amorphous InGaZnO4, O atom (neighbours Ga at 1.92 Å (which has 5 O), Zn at 1.92 Å (3 O), Zn at 1.97 Å (4 O); 3.32 Å from the defect) at an O vacancy (charge 0; the missing O was bonded to 1 In, 1 Ga and 2 Zn; nearest metals Ga at 1.8 Å, In at 2.3 Å, Zn at 2.5 Å, Zn at 2.5 Å and Zn at 3.2 Å) by LAK on r²SCAN geometries (remark: such values missed their lab check; a learned potential made the glass) → electric quadrupole coupling constant C_Q of the O-17 nucleus 2.74 MHz, ηQ 0.73
amorphous In-Zn oxide (In:Zn = 1:5), O atom (bonded to 2 In and 2 Zn; 3.66 Å from the defect) at interstitial H (charge -1; as a hydroxyl; nearest metals Zn at 2.4 Å, Zn at 2.5 Å, In at 2.6 Å, Zn at 2.7 Å and In at 2.9 Å) by r²SCAN (remark: such values missed their lab check; a learned potential made the glass; it may ionize in a larger cell; metals trap two of the electrons, and in HSE06 such forms are almost never as stable as charge +1) → electric quadrupole coupling constant C_Q of the O-17 nucleus 2.62 MHz, ηQ 0.77
amorphous In-Ga-Zn oxide (In:Ga:Zn = 1:3:2), O atom (bonded to 3 Ga; 3.29 Å from the defect) at an O vacancy holding two H (charge 0; as two H on metals; the missing O was bonded to 1 In, 1 Ga and 2 Zn; nearest metals Zn at 1.7 Å, Ga at 1.9 Å, Zn at 2.3 Å, In at 2.4 Å and Zn at 3.5 Å) by HSE06 on r²SCAN geometries (remark: such values missed their lab check; a learned potential made the glass; the sign means little, as η is near 1) → electric quadrupole coupling constant C_Q of the O-17 nucleus 4.87 MHz
amorphous oxide of In and Ga in the atomic ratio 2:1, O atom (bonded to 2 In and 2 Ga; 2.80 Å from the defect) at an O vacancy holding one H (charge +1; as H on metal; the missing O was bonded to 1 In and 2 Ga; nearest metals Ga at 2.1 Å, Ga at 2.5 Å, In at 3.1 Å, Ga at 3.2 Å and Ga at 3.6 Å) by HSE06 on r²SCAN geometries (remark: such values missed their lab check; a learned potential made the glass) → electric quadrupole coupling constant C_Q of the O-17 nucleus -1.63 MHz
amorphous oxide with a metal composition of In:Ga:Zn = 3:1:2, O atom (bonded to 1 In, 1 Ga and 1 Zn at 1.83 to 2.25 Å), melt-quench model no. 6, without defects by r²SCAN (remark: such values missed their lab check; a learned potential made the glass) → electric quadrupole coupling constant C_Q of the O-17 nucleus 5.26 MHz, ηQ 0.81
amorphous oxide with a metal composition of In:Ga:Zn = 3:1:1, O atom (bonded to 3 In; 3.48 Å from the defect) at an O vacancy (charge 0; the missing O was bonded to 3 In and 1 Ga; nearest metals In at 1.7 Å, Ga at 1.7 Å, In at 2.6 Å, In at 2.8 Å and In at 3.5 Å) by HSE06 on r²SCAN geometries (remark: such values missed their lab check; a learned potential made the glass) → electric quadrupole coupling constant C_Q of the O-17 nucleus 6.04 MHz
amorphous oxide of In and Zn in the atomic ratio 1:3, O atom (bonded to 2 In and 2 Zn; 2.94 Å from the defect) at interstitial H (charge -1; as H on metal; nearest metals Zn at 1.6 Å, Zn at 1.9 Å, In at 2.7 Å, Zn at 2.9 Å and Zn at 2.9 Å) by LAK on r²SCAN geometries (remark: such values missed their lab check; a learned potential made the glass; usually not the lowest form at this charge; includes a lasting rearrangement of the glass) → electric quadrupole coupling constant C_Q of the O-17 nucleus 1.79 MHz
amorphous Ga-Zn oxide (Ga:Zn = 1:5), O atom (bonded to 1 Ga and 2 Zn at 1.90 to 1.96 Å), defect-free, quenched sample 2 by r²SCAN with semicore states (remark: such values missed their lab check; a learned potential made the glass) → electric quadrupole coupling constant C_Q of the O-17 nucleus 5.78 MHz
amorphous oxide with a metal composition of In:Ga:Zn = 2:2:1, O atom (bonded to 1 In, 1 Ga and 1 Zn; 3.35 Å from the defect) at interstitial H (charge +1; as a hydroxyl; nearest metals Ga at 2.3 Å, Ga at 2.5 Å, Ga at 2.6 Å, In at 2.7 Å and In at 3.5 Å) by HSE06 on r²SCAN geometries (remark: such values missed their lab check; a learned potential made the glass; includes a lasting rearrangement of the glass) → electric quadrupole coupling constant C_Q of the O-17 nucleus 5.12 MHz
amorphous oxide with a metal composition of In:Ga:Zn = 1:1:2, O atom (bonded to 3 In and 1 Zn; 2.59 Å from the defect) at interstitial H (charge -1; as H on metal; nearest metals Zn at 1.7 Å, Zn at 1.9 Å, In at 2.2 Å, Zn at 2.7 Å and Ga at 3.5 Å) by r²SCAN (remark: such values missed their lab check; a learned potential made the glass; usually not the lowest form at this charge) → electric quadrupole coupling constant C_Q of the O-17 nucleus -2.62 MHz, ηQ 0.64
amorphous Ga-Zn oxide (Ga:Zn = 1:2), O atom (bonded to 1 Ga and 2 Zn; 2.88 Å from the defect) at interstitial H (charge +1; as a hydroxyl; nearest metals Ga at 2.4 Å, Zn at 2.5 Å, Zn at 2.5 Å, Zn at 2.6 Å and Zn at 2.8 Å) by HSE06 on r²SCAN geometries (remark: such values missed their lab check; a learned potential made the glass; includes a lasting rearrangement of the glass) → electric quadrupole coupling constant C_Q of the O-17 nucleus 4.85 MHz
amorphous oxide with a metal composition of In:Ga:Zn = 10:1:1, O atom (bonded to 4 In; 3.32 Å from the defect) at interstitial H (charge -1; as H on metal; nearest metals In at 1.7 Å, In at 2.2 Å, Zn at 2.3 Å, Zn at 3.4 Å and In at 3.5 Å) by r²SCAN (remark: such values missed their lab check; a learned potential made the glass; usually not the lowest form at this charge; includes a lasting rearrangement of the glass) → electric quadrupole coupling constant C_Q of the O-17 nucleus -1.59 MHz, ηQ 0.75
amorphous oxide with a metal composition of In:Ga:Zn = 2:1:2, O atom (bonded to 1 In, 2 Ga and 1 Zn at 1.85 to 2.19 Å), melt-quench model no. 1, without defects by HSE06 on r²SCAN geometries (remark: such values missed their lab check; a learned potential made the glass) → electric quadrupole coupling constant C_Q of the O-17 nucleus 2.73 MHz
amorphous oxide with a metal composition of In:Ga:Zn = 5:1:3, O atom (bonded to 2 In and 2 Zn at 1.93 to 2.51 Å), melt-quench model no. 2, without defects by r²SCAN with semicore states (remark: such values missed their lab check; a learned potential made the glass) → electric quadrupole coupling constant C_Q of the O-17 nucleus 2.65 MHz
amorphous oxide with a metal composition of In:Ga:Zn = 2:1:1, O atom (bonded to 2 In and 1 Ga at 1.82 to 2.17 Å), melt-quench model no. 7, without defects by r²SCAN (remark: such values missed their lab check; a learned potential made the glass) → electric quadrupole coupling constant C_Q of the O-17 nucleus 4.86 MHz, ηQ 0.77
amorphous In2O3, O atom (bonded to 4 In at 2.09 to 2.31 Å) (the lower in coupling of 2 such), melt-quench model no. 3, without defects by HSE06 on r²SCAN geometries (remark: such values missed their lab check; a learned potential made the glass; the sign means little, as η is near 1) → electric quadrupole coupling constant C_Q of the O-17 nucleus -4.00 MHz
amorphous oxide with a metal composition of In:Ga:Zn = 5:1:6, O atom (bonded to 4 Zn; 2.66 Å from the defect) at an O vacancy holding one H (charge +1; as H on metal; the missing O was bonded to 1 In, 1 Ga and 2 Zn; nearest metals Ga at 1.8 Å, Zn at 2.0 Å, In at 2.1 Å, Zn at 2.7 Å and Zn at 3.0 Å) by r²SCAN (remark: such values missed their lab check; a learned potential made the glass) → electric quadrupole coupling constant C_Q of the O-17 nucleus -2.08 MHz, ηQ 0.72
amorphous oxide of In and Zn in the atomic ratio 1:1, O atom (bonded to 2 In and 1 Zn; 3.75 Å from the defect) at interstitial H (charge -1; as a hydroxyl; nearest metals Zn at 2.4 Å, Zn at 2.4 Å, Zn at 2.5 Å, In at 2.7 Å and In at 3.0 Å) by LAK on r²SCAN geometries (remark: such values missed their lab check; a learned potential made the glass; it may ionize in a larger cell; metals trap two of the electrons, and in HSE06 such forms are almost never as stable as charge +1) → electric quadrupole coupling constant C_Q of the O-17 nucleus 4.66 MHz
amorphous oxide with a metal composition of In:Ga:Zn = 2:3:1, O atom (bonded to 2 In and 1 Ga; 3.06 Å from the defect) at an O vacancy holding one H (charge -1; as H on metal; the missing O was bonded to 2 In and 1 Ga; nearest metals Ga at 1.8 Å, In at 2.2 Å, In at 2.2 Å, Ga at 3.4 Å and In at 3.5 Å) by r²SCAN (remark: such values missed their lab check; a learned potential made the glass; it may ionize in a larger cell; metals trap two of the electrons, and in HSE06 such forms are almost never as stable as charge +1; includes a lasting rearrangement of the glass) → electric quadrupole coupling constant C_Q of the O-17 nucleus 4.03 MHz, ηQ 0.70
amorphous Ga-Zn oxide (Ga:Zn = 2:1), O atom (bonded to 2 Ga and 1 Zn; 2.45 Å from the defect) at an O vacancy holding two H (charge 0; as two H on metals; the missing O was bonded to 3 Ga; nearest metals Ga at 1.6 Å, Ga at 2.2 Å, Ga at 3.1 Å, Zn at 3.2 Å and Ga at 3.3 Å) by HSE06 on r²SCAN geometries (remark: such values missed their lab check; a learned potential made the glass) → electric quadrupole coupling constant C_Q of the O-17 nucleus 5.04 MHz
amorphous oxide of In and Zn in the atomic ratio 1:2, O atom (bonded to 1 In and 3 Zn at 1.94 to 2.31 Å), melt-quench model no. 1, without defects by HSE06 on r²SCAN geometries (remark: such values missed their lab check; a learned potential made the glass; the sign means little, as η is near 1) → electric quadrupole coupling constant C_Q of the O-17 nucleus 1.96 MHz
amorphous oxide of In and Ga in the atomic ratio 1:1, O atom (bonded to 3 In and 1 Ga; 3.93 Å from the defect) at an O vacancy holding one H (charge -1; as H on metal; the missing O was bonded to 1 In and 2 Ga; nearest metals Ga at 1.9 Å, Ga at 2.0 Å, In at 2.2 Å, In at 3.1 Å and Ga at 3.2 Å) by LAK on r²SCAN geometries (remark: such values missed their lab check; a learned potential made the glass; it may ionize in a larger cell; metals trap two of the electrons, and in HSE06 such forms are almost never as stable as charge +1) → electric quadrupole coupling constant C_Q of the O-17 nucleus -2.39 MHz
amorphous oxide with a metal composition of In:Ga:Zn = 1:2:1, O atom (bonded to 1 In, 1 Ga and 1 Zn at 1.79 to 2.11 Å), melt-quench model no. 1, without defects by HSE06 on r²SCAN geometries (remark: such values missed their lab check; a learned potential made the glass) → electric quadrupole coupling constant C_Q of the O-17 nucleus 6.25 MHz
amorphous In-Ga-Zn oxide (In:Ga:Zn = 4:1:1), O atom (bonded to 3 In and 1 Zn; 2.46 Å from the defect) at an O vacancy holding two H (charge +2; as one H on metal and a hydroxyl; the missing O was bonded to 3 In and 1 Ga; nearest metals In at 2.2 Å, In at 2.2 Å, In at 2.3 Å, Ga at 2.4 Å and In at 3.1 Å) by r²SCAN (remark: such values missed their lab check; a learned potential made the glass) → electric quadrupole coupling constant C_Q of the O-17 nucleus 3.46 MHz, ηQ 0.45